Computed values

Crystal	Space group	System	Method	Remark	Result
HfScIr2	P4_2/mmc	+2.4% uniaxial strain parallel to [100]	DFT-HSE06	doubtful: the cells may differ in a second way, such as a distortion that only some of them made, so their differences needn't come from the stated change	electronic DOS in a window of about ±0.4 eV centered on the Fermi energy 0.414 states/eV per atom
Ta3V7FeAl	P3m1	cell parameters taken from Ta3Mn7FeAl	AM05	-	electronic DOS in a window of about ±0.4 eV centered on the Fermi energy 0.915 states/eV per atom
RhC4N2H4Br2	Cmmm	-	rVV10	-	electronic DOS in a window of about ±0.4 eV centered on the Fermi energy 0.133 states/eV per atom; spin polarisation in the vicinity of the Fermi level 36.13 %; highest spin moment of any atom 0.574 Bohr magnetons
Ba5Sr3Ca2Zn2	Imm2	-	DFT-HSE06	-	electronic DOS in a window of about ±0.4 eV centered on the Fermi energy 1.006 states/eV per atom
SmAgGe	Cmc21	-	DFT-PBEsol	-	electronic DOS in a window of about ±0.4 eV centered on the Fermi energy 2.652 states/eV per atom; highest spin moment of any atom 5.537 Bohr magnetons
LaPdSb2	P4/nmm	-	DFT-r2SCAN	-	electronic DOS in a window of about ±0.4 eV centered on the Fermi energy 0.561 states/eV per atom
Ge3Sn8C	P3m1	(0001)-plane biaxial strain: +1.5%	DFT-HSE06	-	electronic DOS in a window of about ±0.4 eV centered on the Fermi energy 0.097 states/eV per atom
Zr12AlSi5C6	P-62m	cell parameters taken from Nb12AlSi5C6	OFR2	-	electronic DOS in a window of about ±0.4 eV centered on the Fermi energy 0.331 states/eV per atom
Ca7Bi3O2	I4/mmm	(001)-plane biaxial strain: +2.4%	MS-PBEl	-	electronic DOS in a window of about ±0.4 eV centered on the Fermi energy 0.394 states/eV per atom
LaY3Ag4O4	I4mm	+2% biaxial strain in the (100) plane	DFT-PBEsol	-	electronic DOS in a window of about ±0.4 eV centered on the Fermi energy 0.240 states/eV per atom; ΔE vs. the undeformed cell 7.001 meV/atom; average in-plane stress (σ_xx + σ_yy)/2 (tensile > 0) 3.068 GPa
BaCo2GaAs	Cmme	ISPIN = 1	DFT-r2SCAN	-	electronic DOS in a window of about ±0.4 eV centered on the Fermi energy 0.638 states/eV per atom
Hf3Pb3C4Ge2	Pmm2	-	DFT-r2SCAN	-	electronic DOS in a window of about ±0.4 eV centered on the Fermi energy 0.386 states/eV per atom
ordered ZrAl1.5Ga0.5	Fmmm	-	DFT-PBEsol	-	electronic DOS in a window of about ±0.4 eV centered on the Fermi energy 0.440 states/eV per atom
ordered Al0.5Ga0.5B2	Fmm2	-	TM	-	electronic DOS in a window of about ±0.4 eV centered on the Fermi energy 0.140 states/eV per atom
AuCu5Sn6	C2/m	applied [001]–[010] shear of +4.5%	DFT-r2SCAN	-	electronic DOS in a window of about ±0.4 eV centered on the Fermi energy 0.331 states/eV per atom
ScMnGe	Pnma	-	DFT-r2SCAN	not the ground state	electronic DOS in a window of about ±0.4 eV centered on the Fermi energy 0.627 states/eV per atom; spin polarisation in the vicinity of the Fermi level -33.92 %; Voigt–Reuss–Hill shear modulus 66.95 GPa; isotropic Young's modulus in the Voigt–Reuss–Hill (VRH) scheme 161.1 GPa; highest spin moment of any atom 3.831 Bohr magnetons; relative energy E_rel (reference: P-62m structure) 3.73 meV/atom